{"compound": "low-cristobalite SiO₂(101) with 4.9 single silanol groups per square nanometre", "system": "reaction O-H* + SiMe3(NC4H8) → O-SiMe3* + pyrrolidine (first ligand exchange), 1.63 nm² cell", "method": "rev-vdW-DF2//r²SCAN+rVV10", "remark": "not checked against measurements", "adsorption energy before reaction (negative if bound) [eV]": -1.01, "reaction energy after desorption of the gaseous product, relative to the separated reactants [eV]": -0.76, "reaction energy for the lowest-energy site found, between separated reactants and separated products [eV]": -0.87}
{"compound": "N2 adsorbed on Sc/Si-terminated ScSi(010) (axes c < a < b)", "method": "optB88-vdW//rev-vdW-DF2", "remark": "the same calculation in rev-vdW-DF2 missed its lab check", "surface binding energy of the adsorbate, Eb (negative if bound) [eV]": -0.82, "E_f (vs. NH₃(g), H₂(g)) [eV]": 0.73}
{"compound": "surface dissociation step CH₂OH* + * → HCHO* + H* on Al/Ni-terminated NiAl(110)", "method": "optB88-vdW//rev-vdW-DF2", "remark": "the same calculation in rev-vdW-DF2 missed its lab check", "forward barrier Ea,fwd, referenced to the adsorbed reactant [eV]": 0.55}
{"compound": "dissociation of adsorbed SiH₃F into adsorbed SiH₂F and H on Mo(321)", "method": "optB88-vdW//rev-vdW-DF2", "remark": "the same calculation in rev-vdW-DF2 missed its lab check; it probably has a faster way to split", "forward barrier Ea,fwd, referenced to the adsorbed reactant [eV]": 0.01, "ETS relative to the gas-phase reactant [eV]": -2.12}
{"compound": "amorphous In-Ga-Zn-O (In:Ga:Zn = 10:1:1)", "system": "O atom (bonded to 4 In; 2.65 Å from the defect) at interstitial H (charge -1; as H on metal; nearest metals In at 1.9 Å, In at 2.2 Å, In at 2.6 Å, In at 3.2 Å and In at 3.3 Å)", "method": "HSE06 on r²SCAN geometries", "remark": "such values missed their lab check; a learned potential made the glass; usually not the lowest form at this charge", "NQCC C_Q for ¹⁷O [MHz]": 1.33}
{"compound": "clean W(110) surface", "system": "reaction [S]* + Hf(MeCp)2Me(OMe) → Me* + [S]Hf(MeCp)2(OMe)* (Hf(MeCp)2Me(OMe) = methoxo(methyl)bis(methylcyclopentadienyl)hafnium) at a full inhibitor layer of butanethiol (bound by BuSH → C4H9* + S* + ½ H2; 2.7 per nm²), 1.48 nm² cell, gas at 10 Pa", "method": "transition-state theory on rev-vdW-DF2//r²SCAN+rVV10", "remark": "not checked against measurements; from a constrained structure, not a true saddle; the product can fall back, so it assumes a further step that takes 1 s; with estimated vibrations", "log10(r_net / s⁻¹) per site at 150 °C, competing reactions neglected": -22.5, "log10(r_net / s⁻¹) per site at 250 °C, competing reactions neglected": -21.5, "log10(r_net / s⁻¹) per site at 350 °C, competing reactions neglected": -20.8}
{"compound": "free-standing (001) slab of monoclinic (P21/c) HfO₂ with 3 cation layers", "system": "bare", "method": "one-shot HSE06 on r²SCAN+rVV10 orbitals and geometries", "remark": "not checked against measurements; it may have no barrier to the lower form; only metastable; the k-mesh can miss a band edge", "electron affinity (EA) from the bulk conduction band minimum, higher-vacuum-level face [eV]": 2.84, "χ (bulk CBM, lower-E_vac side) [eV]": 2.60}
{"compound": "bare Ru(0001)", "system": "reaction Ru(tmm)(CO)3 → C7H5O3Ru* + H* (by C-H scission; Ru(tmm)(CO)3 = tricarbonyl(trimethylenemethane)ruthenium) at a full inhibitor layer of ethanol (bound by EtOH → C2H5O* + ½ H2; 5.7 per nm²), 1.57 nm² cell", "method": "r²SCAN+rVV10", "remark": "an unconfirmed saddle; the inhibitors move aside, over an unknown barrier", "partial charge of the reacting Ru atom at the transition state from Bader analysis [e]": 0.12, "partial charge of the reacting C atom at the transition state from Bader analysis [e]": -0.29, "partial charge of the reacting H atom at the transition state from Bader analysis [e]": -0.08}
{"compound": "adsorbed CHNC on Ni(111)", "method": "rev-vdW-DF2", "closest C(ads)–Ni(surf) contact [Å]": 1.85, "closest N(ads)–Ni(surf) contact [Å]": 2.13, "r_max(C–N), adsorbate-internal bonds [Å]": 1.39, "C–H bond length in the adsorbate [Å]": 1.10}
{"compound": "β-Ga₂O₃", "system": "magnesium dopant on a gallium site adjacent to a fluorine dopant on an oxygen site, in its lowest form at each charge", "method": "DD-r²SCAN", "remark": "the supercell may bias an open shell's anisotropy; not checked against measurements", "formation energy shift per percent of tensile biaxial (001) strain, q = +1, at EF = EV [meV/%]": -69, "∂E_form/∂ε for [100] uniaxial loading with free lateral relaxation, tensile strain positive, charge +1, Fermi energy at the VBM [meV/%]": -8}
{"compound": "amorphous InGaZnO₄ cooled from the melt at 3 K/ps", "system": "Ga atom (bonded to 4 O; 3.74 Å from the defect) at an O vacancy holding two H (charge 0; as two H on metals; the missing O was bonded to 3 In and 1 Zn; nearest metals Zn at 1.9 Å, In at 2.2 Å, In at 2.2 Å, In at 2.3 Å and Ga at 3.1 Å)", "method": "DFT (r2SCAN)", "remark": "not checked against measurements; a learned potential made the glass; with the core hole its sign may differ", "initial-state chemical shift of the Ga 1s binding energy from its mean in the defect-free film [eV]": -0.12, "initial-state ΔBE(Ga 1s) vs. the same atom without the defect [eV]": 0.21}
{"compound": "Cu", "space_group": "Fm-3m", "system": "Al migration by the vacancy mechanism, path: the lowest for long-range travel, on Cu's site, paired with a vacancy of Cu", "method": "DFT (PBEsol)", "remark": "a rival form or path lies close; this method missed its lab check", "minimum eigenvalue of ΔPij = Pij(saddle) − ⟨Pij(ground state)⟩, averaged over orientations, P being the elastic dipole tensor (positive for expansion) [eV]": -0.8, "middle principal value of the elastic dipole difference between the transition state and the orientational average of the ground state, positive for expansion [eV]": -0.2, "largest principal value of the saddle-point elastic dipole tensor relative to the orientationally averaged ground-state dipole tensor (positive for lattice expansion) [eV]": 5.9}
{"compound": "gaseous 1,3-C4H6", "system": "name: 1,3-butadiene", "method": "PBE0-D3(BJ)//ωB97X-D3(BJ)", "ionisation energy (vertical) [eV]": 8.90, "first adiabatic ionization energy [eV]": 8.68}
{"compound": "16-formula-unit anatase TiO₂ cell containing 1 Mg_Ti and 1 oxygen vacancy (V_O)", "system": "lowest arrangement found, stress-free, space group Pm, the ideal anatase cell's axes a ≤ b", "method": "DFT (PBEsol)", "remark": "the same calculation in PBEsol on the r2SCAN+rVV10 structure missed its lab check", "aa component of the electronic dielectric tensor": 6.40, "b-axis optical permittivity": 6.09, "cc component of the high-frequency dielectric tensor ε∞": 5.87}
{"compound": "gas-phase reaction GaMe2(nPr) → GaHMe2 + propene", "method": "ωB97M(2)//PBE0-D3(BJ)", "remark": "the same calculation in ωB97M-V missed its lab check", "one-step enthalpic barrier at 298 K [kJ mol⁻¹]": 137.8}
{"compound": "ZnF₂(110)", "system": "reaction Zn* + 2 F* + 2 HBr(g) → Zn vacancy + ZnBr2(g) + 2 HF(g) at a top Zn atom (originally bonded to 5 F), 1.65 nm² cell", "method": "RPBE//r²SCAN+rVV10", "remark": "r2SCAN+rVV10 missed its lab check on which materials etch", "overall energy of reaction per atom etched [eV]": 0.27}
{"compound": "short-circuited thin-film capacitor of (001)-oriented P4mm BaTiO₃ contacted by the RuO₂ planes of two SrRuO₃(001) electrodes", "system": "17 cation planes thick, ending in BaO, cubic perovskite SrRuO3 strained to fit the film, abrupt single-domain model, with Pb in place of all the outermost cations at its top interface, at the bottom electrode", "method": "spin-polarized r²SCAN+rVV10 on geometries relaxed without spin", "remark": "the same calculation in r2SCAN+rVV10 missed its lab check; sensitive to spin; a band edge is near the Fermi level in r2SCAN+rVV10, so carriers may spill into the film; includes any change in the interface's bonding", "Φn(P away from electrode) − Φn(P toward electrode) [eV]": 0.77}
{"compound": "LaRh₃Ga₂", "space_group": "P6/mmm", "system": "r2SCAN structure", "method": "LAK + Boltzmann transport with a constant mean free path", "remark": "not checked against measurements", "transverse orbital magnetoresistance Δρ/ρ at Bλ = 100 T nm (averaged over three axes) [%]": 1.3, "transverse orbital magnetoresistance Δρ/ρ at Bλ = 1000 T nm (averaged over three axes) [%]": 28, "orbital Δρ/ρ (B ∥ I, three-axis average, Bℓ = 100 T nm) [%]": 0.71, "orbital Δρ/ρ (B ∥ I, three-axis average, Bℓ = 1000 T nm) [%]": 12}
{"compound": "an adatom of I on free-standing monolayer 2H-MoS2", "method": "r²SCAN+rVV10", "remark": "such values missed their lab check", "transition level ε(+/0) measured from the VBM [eV]": 0.11, "donor ionization energy (+/0) [eV]": 1.66, "(+1/0) charge transition level relative to the vacuum level [eV]": -6.05, "acceptor ionization energy (0/−) [eV]": 1.44, "transition level ε(0/−) measured down from the CBM [eV]": 0.33, "(0/-1) charge transition level relative to the vacuum level [eV]": -4.72}
{"compound": "monoclinic ZrO₂(1̄11), hydroxylated (4.5 bridging OH per nm²)", "system": "reaction O-H* + Ru(tmm)(CO)3 → O-Ru(CO)3(tmm·H)* (Ru(tmm)(CO)3 = tricarbonyl(trimethylenemethane)ruthenium) at a full inhibitor layer of bis(dimethylamino)dimethylsilane (bound by SiMe2(NMe2)2 + H* → SiC4H12N* + C2H7N; 2.3 per nm²), less one molecule per cell,, 1.33 nm² cell", "method": "HSE06-D3(BJ)//r²SCAN+rVV10", "remark": "not checked against measurements", "transition-state energy relative to the separated reactants [eV]": 0.37, "activation barrier from the adsorbed state [eV]": 1.42, "increase in TS energy caused by the inhibitor, relative to the uninhibited surface, each at its best site [eV]": 0.19, "reaction energy from the separated reactants to the adsorbed products [eV]": -0.26}
{"compound": "AlH₂(CH₂CHCH₂) on the Al/Co-terminated (110) surface of CoAl", "method": "rev-vdW-DF2", "remark": "this method missed its lab check on binding energies; some starts fell apart, so it may be short-lived", "ΔG_ads (harmonic approximation, 200 °C, 10 Pa) [eV]": -2.34, "ΔG_ads (harmonic approximation, 300 °C, 10 Pa) [eV]": -2.09, "ΔG_ads (harmonic approximation, 400 °C, 10 Pa) [eV]": -1.84}
{"compound": "AlN(101̄0) slab with each top Al terminated by a single OH and each top N by a single H", "system": "Cl atom (in Cl3Si; bonded to Si; one of 3 alike) of reacted SiCl4 (split into Cl3Si (on O) and Cl (with no bond to the surface)), coverage 1.08 per nm²", "method": "PBEsol ΔSCF on r²SCAN+rVV10 geometries", "remark": "not checked against measurements; the surface is metastable, as it has a lower form; other products may be lower", "Cl 2p3/2 binding energy shift relative to Cl bonded to Si in gas-phase SiCl₄ [eV]": -2.23}
{"compound": "isolated neutral Cl–Os atom pair", "system": "lowest electronic state found, relative to the separate atoms", "method": "scalar-relativistic r²SCAN", "remark": "not checked against measurements", "pair interaction energy at an interatomic distance of 0.7 Å [eV]": 574.8, "pair interaction energy at an interatomic distance of 0.8 Å [eV]": 347.4, "pair interaction energy at an interatomic distance of 0.9 Å [eV]": 211.5}
{"compound": "hydrogen-terminated silicon (111) with one hydrogen atom on every surface atom", "system": "band of the Hf-N stretch of N bonded to two C and Hf (mixed with the rock of CH3 bonded to C; skeletal bend at N bonded to two C and Hf; 2 modes per cell) at the reacting site after the step Si-H* + Hf(NEtMe)4 → Si-Hf(NEtMe)3* + HNEtMe, 1.2 nm² cell", "method": "DFT (PBEsol)", "remark": "the product may have lower forms", "⟨d⟩ of the stretching bonds [Å]": 2.007}
{"compound": "the first transition state in the aqueous oxidation of the Si-H bond of Si(AsH2)(SiH3)(OH)-H (a cluster model of silicon with arsenic) by H2O2", "system": "3 further explicit waters, etchant at 1 mol/L, multistep oxidation; at this point: Si-O forms and H transfer", "method": "ωB97M-V/SMD//B3LYP-D4", "Si(central)–H(leaving) Wiberg index": 0.87, "IAO net charge q(Si) of the central atom [e]": 0.91, "partial charge on the leaving hydrogen from intrinsic atomic orbital analysis [e]": -0.18, "forming-bond Si–O Wiberg index": 0.33}
{"compound": "interstitial H in amorphous In-Zn-O with an In/Zn atomic ratio of 1/1", "system": "162-atom sample no. 2", "method": "HISS + transition-state theory with r²SCAN prefactors", "remark": "a learned potential made the glass; the activation energy is too high, to judge by measurements", "log10 of the defect diffusion coefficient in cm²/s for charge state +1 at 100 °C": -19.1, "log10 of the defect diffusion coefficient in cm²/s for charge state +1 at 200 °C": -15.3, "log10 of the defect diffusion coefficient in cm²/s for charge state +1 at 300 °C": -12.9, "log10 of the defect diffusion coefficient in cm²/s for charge state +1 at 400 °C": -11.2}
{"compound": "SiC", "space_group": "P6₃mc", "system": "Si vacancy in the core of the Si-core 30° partial of Shockley type on the basal plane, 4H polytype, Burgers vector 1/3⟨1-100⟩, line along ⟨11-20⟩, glide plane (0001), core structure: glide set, with its core atoms paired along the line, one defect per 12.3 Å of line", "method": "DFT (r2SCAN)", "remark": "a neighbour fills the vacancy at the core or in the bulk", "distance r from the core center, most stable site, charge state +1 [Å]": 1.7}
{"compound": "splitting of chemisorbed CH₃NH₂ into adsorbed CH₃NH and a hydrogen adatom on Al-terminated θ-CuAl₂(001)", "method": "harmonic transition-state theory on optB88-vdW//rev-vdW-DF2", "remark": "the same calculation in rev-vdW-DF2 missed its lab check on barriers", "log10 of the forward rate constant in s⁻¹ at 200 °C": 6.0, "log10 of the forward rate constant in s⁻¹ at 300 °C": 7.3, "log10 of the forward rate constant in s⁻¹ at 400 °C": 8.2, "log10 of the site-normalized backward rate constant in s⁻¹ at unit coverages, 300 °C": 3.0, "log10 of the reactive sticking probability at 300 °C": -0.3}
{"compound": "acid hydrolysis of the Sc–O bond in the Sc₂O₃ cluster model Sc(OH)F(H₂O)-OSc(OH)₂(H₂O) by aqueous H₃O⁺", "system": "3 further explicit waters, etchant at 1 mol/L, hydrolysis", "method": "r²SCAN-D4/SMD//B3LYP-D4", "remark": "this method missed its lab check; the metal has fewer neighbors than in many solids, so may react far more easily than its film; the metal may hold too few waters; ωB97M-V's barriers on metals are below measured ones; forms with a further bridge, which can be much lower, were left out", "activation free energy at 25 °C (largest rise from the reactants or any earlier minimum) [kJ mol⁻¹]": 51.9, "log10(k_Eyring/s⁻¹) per bond at 25 °C with 1 mol/L etchant": 3.7}
{"compound": "BF₃ on the bare (010) surface of orthorhombic NiSi (Pnma, b the shortest lattice parameter)", "system": "coverage 0.89 per nm², intact", "method": "r²SCAN+rVV10", "remark": "the thin slab distorts; the surface is metastable, as it has a lower form; at best metastable, as a reacted form is lower in r2SCAN+rVV10", "energy cost of deforming the surface to its adsorbed geometry [eV]": 0.00, "adsorbate contribution to the deformation energy [eV]": 0.01, "adsorbate-slab interaction energy, excluding deformation energies [eV]": -0.29, "nonlocal vdW term of the adsorption energy [eV]": -0.16, "ΔE_ZPE on adsorption [eV]": 0.01, "maximum adsorbate vibrational wavenumber (harmonic approximation) [1/cm]": 1452}
{"compound": "interfacial O in the Ru(0001)/Ti-TiN(111) coincidence interface (Ti-terminated TiN)", "system": "one solute atom per 1.01 nm², matched at 16:13 surface cells, rotated by 13.9°, TiN strained by 0.3% and 0.3%", "method": "DFT (r2SCAN)", "remark": "not checked against measurements; an idealized interface, with no sites tried inside the TiN", "E_seg at the most stable segregation site, relative to an interstitial site in bulk Ru (negative if bound) [eV]": -3.74}
{"compound": "gas-phase reaction AgCl(CNMe) → AgCl + CNMe", "system": "CNMe: methyl isocyanide", "method": "ωB97M(2)//PBE0-D3(BJ)", "remark": "not checked against measurements", "bond dissociation enthalpy (BDE) at 298 K [kJ mol⁻¹]": 163.7}